Calculations on the reaction Si-O + H2 → Si-H + H-O of one molecule with one Si-O bond in Si₃₂C₁₆O₄₈H₃₂ model of organosilicate glass (SiCOH) in which one bridge in four is CH₂ (product structure from scission of a representative 1.63 Å bond in a 128° Si–O–Si bridge, target Si originally bound to 4 O, departing O to 2 Si) with r²SCAN+rVV10 (remark: the glass is a bond-switching model) yield a distance from the attacked Si to the leaving O of 2.53 Å, a distance from the attacked Si to the molecule's attacking H of 1.47 Å, a distance from the molecule's attacking H to the transferred H of 1.82 Å and a distance from the leaving O to the transferred H of 0.96 Å.

Calculations on the reaction Si-O + HF → Si-F + H-O of one molecule with one Si-O bond in amorphous SiO2 of ordinary density, built by bond switching (at one 1.64 Å bond picked for a low product, with the attacked Si bonded to 4 O, and the leaving O to 2 Si at an angle of 143° to the bond, in the product) with r²SCAN+rVV10 (remark: the glass is a bond-switching model) yield a distance from the attacked Si to the leaving O of 3.42 Å, a distance from the attacked Si to the molecule's F of 1.61 Å, a distance from the molecule's F to the transferred H of 1.80 Å and a distance from the leaving O to the transferred H of 0.97 Å.

With r²SCAN+rVV10, we obtain for the reaction Si-O + NH3 → Si-NH2 + H-O of one molecule with one Si-O bond in SiOCN (amorphous, 11 at% H, model formula Si₄₀O₄₀N₁₈C₁₀H₁₄) (product structure from scission of a representative 1.64 Å bond in a 114° Si–O–Si bridge, target Si originally bound to 4 O, departing O to 2 Si) (remark: the glass is a bond-switching model) a distance from the attacked Si to the leaving O of 3.24 Å, a distance from the attacked Si to the molecule's N of 1.73 Å, a distance from the molecule's N to the transferred H of 1.52 Å and a distance from the leaving O to the transferred H of 1.01 Å.

Calculations on the reaction Si-O + HF → Si-F + H-O of one molecule with one Si-O bond in Si₄₂C₁₀O₆₄ model of amorphous silicon oxycarbide containing 9 at.% carbon and no hydrogen (single typical site, bond length 1.61 Å, target Si coordination: 4 O, leaving O coordination: 2 Si, bond angle at O: 122°, molecule alongside but not yet reacted) with r²SCAN+rVV10 (remark: the glass is a bond-switching model) yield a distance from the attacked Si to the leaving O of 1.61 Å, a distance from the attacked Si to the molecule's F of 3.97 Å, a distance from the molecule's F to the transferred H of 0.95 Å and a distance from the leaving O to the transferred H of 3.57 Å.

Calculations on the reaction Si-O + H2O → Si-OH + H-O of one molecule with one Si-O bond in non-crystalline Si₂N₂O (one typical bond, r = 1.64 Å, θ(Si–O–Si) = 128°, attacked Si with CN_O = 1 and CN_N = 3, leaving O with CN_Si = 2, result for the product) with r²SCAN+rVV10 (remark: a learned potential made the glass; other bonds change too; the attacked bond doesn't fully break) yield a distance from the attacked Si to the leaving O of 1.83 Å, a distance from the attacked Si to the molecule's O of 1.77 Å, a distance from the molecule's O to the transferred H of 3.04 Å and a distance from the leaving O to the transferred H of 0.97 Å.

Calculations on the reaction Si-O + NH3 → Si-NH2 + H-O of one molecule with one Si-O bond in porous low-k organosilicate glass (SiCOH) with two methyl groups per three Si atoms (simulated as Si₂₇C₁₈O₄₅H₅₄) (at one 1.63 Å bond picked for a low product, with the attacked Si bonded to 3 O and 1 C, and the leaving O to 2 Si at an angle of 138° to the bond, in the product) with r²SCAN+rVV10 (remark: the glass is a bond-switching model) yield a distance from the attacked Si to the leaving O of 3.66 Å, a distance from the attacked Si to the molecule's N of 1.74 Å, a distance from the molecule's N to the transferred H of 1.80 Å and a distance from the leaving O to the transferred H of 0.99 Å.

With r²SCAN+rVV10, we obtain for the reaction Si-O + HF → Si-F + H-O of one molecule with one Si-O bond in amorphous organosilicate dielectric (SiCOH) containing one -CH3 group per silicon atom (simulated as Si₂₂C₂₂O₃₃H₆₆) (state: reactant complex, site: one bond picked for low ETS, r = 1.64 Å, attacked Si coordination: 2 O + 2 C, leaving O coordination: 2 Si at 137° to the bond) (remark: the glass is a bond-switching model) a distance from the attacked Si to the leaving O of 1.67 Å, a distance from the attacked Si to the molecule's F of 3.44 Å, a distance from the molecule's F to the transferred H of 0.97 Å and a distance from the leaving O to the transferred H of 1.58 Å.

Calculations on the reaction Si-O + NH3 → Si-NH2 + H-O of one molecule with one Si-O bond in amorphous Si₂₈B₆P₄O₇₅ (BPSG, 3 B : 2 P : 14 Si) (at one 1.65 Å bond picked for a low product, with the attacked Si bonded to 4 O, and the leaving O to 1 P and 1 Si at an angle of 137° to the bond, at the transition state) with r²SCAN+rVV10 (remark: the glass is a bond-switching model) yield a distance from the attacked Si to the leaving O of 2.55 Å, a distance from the attacked Si to the molecule's N of 1.79 Å, a distance from the molecule's N to the transferred H of 1.03 Å and a distance from the leaving O to the transferred H of 1.75 Å.

Calculations on the reaction Si-OH + H2O → Si-OH + H2O of one molecule with one Si-OH bond in OH-containing amorphous SiO₂ (OH/Si molar ratio 1/6, cell composition Si₃₆O₇₅H₆) (at one 1.61 Å bond picked for a low transition state, with the attacked Si bonded to 4 O, and the leaving O to 1 H and 1 Si at an angle of 120° to the bond, with the molecule beside it, before it reacts) with r²SCAN+rVV10 (remark: the glass is a bond-switching model) yield a distance from the attacked Si to the leaving O of 1.60 Å, a distance from the attacked Si to the molecule's O of 3.55 Å, a distance from the molecule's O to the transferred H of 0.98 Å and a distance from the leaving O to the transferred H of 2.97 Å.